α-cristobalite SiO2(101) surface with 4.9 single silanol groups per nm², surface O atom (bonded to H and Si, and to Fe of the adsorbate; 0.1 Å above the adsorbate-free surface's top heavy atom) beside the adsorbed product of the step O-Fe(C5H5)* + H2S → O-Fe(SH)* + CpH (earlier: FeCp2 binds at O-H and loses Cp as CpH), coverage = 0.61/nm2 / r2SCAN ΔSCF on r2SCAN+rVV10 geometries (remark: its lab check passed, but had no case like this; the product may have lower forms) / core-level O 1s binding energy (from the vacuum level of the adsorbate-free surface, calibrated to one measured line): 540.13 eV / core-level O 1s binding-energy shift (relative to the substrate's own line): 2.16 eV / initial-state part of the O 1s shift (relative to the substrate's own line): 1.83 eV / final-state (screening) part of the O 1s shift (relative to the substrate's own line): 0.33 eV
hydroxylated m-HfO2(-111) with terminal and bridging OH coverages of 2.3 and 2.3 nm⁻², surface O atom (bonded to H and Hf, and to Si of the adsorbate; 0.2 Å above the adsorbate-free surface's top heavy atom) beside intact adsorbed SiF2, coverage = 0.76/nm2 / PBEsol ΔSCF on r2SCAN+rVV10 geometries (remark: its lab check passed, but had no case like this) / core-level O 1s binding energy (from the vacuum level of the adsorbate-free surface, calibrated to one measured line): 538.17 eV / core-level O 1s binding-energy shift (relative to the substrate's own line): 2.82 eV